When a crystalline MoOs gate on amorphous Al2O3 is calculated with r2SCAN (remark: a learned potential made the glass), the work function of the metal surface exposed by separating the interface is 4.678 eV and the unrelaxed W_sep is 2.347 J/m^2.
When benitoite-type BaTiSi3O9 (11-20) covered by delafossite PtCoO2 (0001) is calculated with r2SCAN+rVV10, the closest atomic contact across the interface is 1.97 Å.
When GaN covered by amorphous Ti0.6Ta0.4O1.89N0.21 is calculated with r2SCAN with hybrid band edges (remark: a learned potential made the glass), the valence band offset (barrier for holes) is 0.528 eV.
When hexagonal BeO (11-20) covered by trigonal GaPO4 (0001) is calculated with r2SCAN+rVV10, the ideal work of separation is 1.24 J/m^2, the closest atomic contact across the interface is 1.61 Å and the interfacial dipole energy is 1.89 eV.
When orthorhombic SrCO3 (100) contacted by tetragonal CoPt (001) is calculated with r2SCAN+rVV10 with HSE06 band edges (remark: this method failed a lab check: a barrier's change between two metals on one substrate), the n-SBH is 2.26 eV and the p-SBH is 4.15 eV.
We ran r2SCAN+rVV10 with HSE06 band edges on the tetragonal Ba4As2O (001)/orthorhombic Sb2Se3 (100) heterojunction and found that its valence band discontinuity ΔE_v (positive if higher in Ba4As2O) is 0.95 eV and its conduction band discontinuity ΔE_c (positive if higher in Ba4As2O) is 0.74 eV.
When 1L-BiOCl/Pt (111) is calculated with r2SCAN+rVV10, the unrelaxed work of adhesion is 0.460 J/m^2, the interface distance d is 2.937 Å, the work function Φ of the contact is 5.866 eV and the vacuum level shift on adding the 2D layer is -0.661 eV.
When the trigonal BaMg2Bi2 (0001)/rhombohedral In6WO12 (0001) heterojunction is calculated with r2SCAN+rVV10 with HSE06 band edges, the valence band discontinuity ΔE_v (positive if higher in BaMg2Bi2) is 3.69 eV and the conduction band discontinuity ΔE_c (positive if higher in BaMg2Bi2) is 0.54 eV.
We ran r2SCAN on the YC2/ZnO (0001) interface and found that its interface energy per unit area is -1.69 J/m^2.
We ran r2SCAN+rVV10 on cubic PbSe (111) covered by γ′-Cu3Al (100) (remark: this method failed a lab check: work of separation) and found that its ideal work of separation is 0.56 J/m^2.
We ran r2SCAN+rVV10 with dielectric-dependent hybrid r2SCAN band edges on the tetragonal MgSiAs2 (110)/tetragonal AgGaSe2 (110) heterojunction (remark: not checked against measurements) and found that its valence band discontinuity ΔE_v (positive if higher in MgSiAs2) is 0.21 eV and its conduction band discontinuity ΔE_c (positive if higher in MgSiAs2) is 0.58 eV.
When cubic TiN (100) covered by fluorite CaF2 (110) is calculated with r2SCAN+rVV10 (remark: this method missed its lab check), the out-of-plane static permittivity of the film's bulk crystal is 7.05 and the bulk electronic dielectric constant of the film material normal to the interface is 2.20.
We ran r2SCAN on the Pb/Si (111) interface and found that its interface energy per unit area is 0.62 J/m^2.
We ran r2SCAN+rVV10 on Cmcm ZrSi2(021) on Fm-3m Mg2Sn(111) (remark: this method failed a lab check: work of separation) and found that its ideal work of separation is 1.09 J/m^2.
We ran r2SCAN+rVV10 with HSE06 band edges on the tetragonal BaO2 (110)/hexagonal SrAs (10-10) heterojunction and found that its valence band discontinuity ΔE_v (positive if higher in BaO2) is -2.89 eV and its conduction band discontinuity ΔE_c (positive if higher in BaO2) is 0.39 eV.
We ran r2SCAN on a Ga3Be gate on amorphous HfO2 (remark: a learned potential made the glass) and found that its work function of the metal surface exposed by separating the interface is 4.149 eV and its unrelaxed W_sep is 1.794 J/m^2.
We ran r2SCAN+rVV10 with HSE06 band edges on 1L-SnS/Rh (110) (remark: the sheet didn't stay whole; this method failed a lab check: a barrier's change between two contacts, against spectra) and found that its n-SBH is 0.751 eV and its p-SBH is 1.387 eV.
When the tetragonal InGaP2 (112) [zincblende (110)]/tetragonal AgInS2 (110) heterojunction, lattice match 2 is calculated with r2SCAN+rVV10 with HSE06 band edges (remark: not checked against measurements), the valence band discontinuity ΔE_v (positive if higher in InGaP2) is 0.47 eV and the conduction band discontinuity ΔE_c (positive if higher in InGaP2) is 0.80 eV.
When Cd0.4375Mg0.5625S0.4375Te0.5625/Hg0.25Zn0.75Se0.1875Te0.8125 on ZnTe(001) is calculated with HSE06+SOC, the conduction band discontinuity ΔE_c (positive if higher in Hg0.25Zn0.75Se0.1875Te0.8125) is -0.206 eV, the valence band discontinuity ΔE_v (positive if higher in Cd0.4375Mg0.5625S0.4375Te0.5625) is -0.711 eV, the calculated band gap E_g of Cd0.4375Mg0.5625S0.4375Te0.5625 is 2.088 eV and the calculated band gap E_g of Hg0.25Zn0.75Se0.1875Te0.8125 is 1.171 eV.
When Ca2In on Cd2SeTe(001) is calculated with r2SCAN with HSE06 band edges (remark: this method failed its lab check), the n-SBH is -0.29 eV and the p-SBH is 1.38 eV.
When the Mo/CdTe (110) interface is calculated with r2SCAN, the interface energy per unit area is 1.49 J/m^2.
When the tetragonal Bi2O2Se (112)/tetragonal SrAu2O4 (101) heterojunction is calculated with r2SCAN+rVV10 with HSE06 band edges, the valence band discontinuity ΔE_v (positive if higher in Bi2O2Se) is 1.21 eV.
We ran r2SCAN+rVV10 on rhombohedral LaAlO3 (01-12) covered by rock-salt TmN (100) and found that its closest atomic contact across the interface is 2.20 Å.
When KNbO3/Ba0.5Pb0.5Hf0.25Ti0.75O3 on KNbO3(001) is calculated with a dielectric-dependent hybrid+SOC, the valence band discontinuity ΔE_v (positive if higher in KNbO3) is -0.635 eV, the calculated band gap E_g of KNbO3 is 2.889 eV and the calculated band gap E_g of Ba0.5Pb0.5Hf0.25Ti0.75O3 is 2.752 eV.
We ran r2SCAN+rVV10 on orthorhombic SrV2O6 (101) covered by hexagonal MgTe (11-20) and found that its ideal work of separation is 0.67 J/m^2, its closest atomic contact across the interface is 2.00 Å and its interfacial dipole energy is 1.91 eV.
We ran r2SCAN on ZrNi on diamond(110) and found that its interface energy per unit area is 3.16 J/m^2.
When Pnma Cd2GeAs4(001) on I4/mmm SrO2(001) is calculated with r2SCAN+rVV10, the ideal work of separation is 0.73 J/m^2, the closest atomic contact across the interface is 1.72 Å and the interfacial dipole energy is 0.77 eV.
We ran r2SCAN with HSE06 band edges on the ScNi2Ga/β-Ga2O3 (001) interface (remark: this method failed its lab check) and found that its n-SBH is 0.03 eV and its p-SBH is 4.16 eV.
When SbI3 in bilayer form is calculated with r2SCAN+rVV10 (remark: this method failed a lab check: normal stiffness), the interlayer normal stiffness is 33.2 GPa/nm.
We ran r2SCAN+rVV10 with HSE06 band edges on the tetragonal AgGaS2 (103)/tetragonal CuInSe2 (103) heterojunction (remark: not checked against measurements) and found that its valence band discontinuity ΔE_v (positive if higher in AgGaS2) is -0.74 eV and its conduction band discontinuity ΔE_c (positive if higher in AgGaS2) is 0.79 eV.
We ran r2SCAN+rVV10 with HSE06 band edges on orthorhombic SrZrO3 (101) contacted by fcc Pd (100) (remark: this method failed a lab check: a barrier's change between two metals on one substrate) and found that its n-SBH is 2.60 eV and its p-SBH is 2.71 eV.
When the Pt3Ga/AlN (0001) interface is calculated with r2SCAN, the interface energy per unit area is 1.57 J/m^2.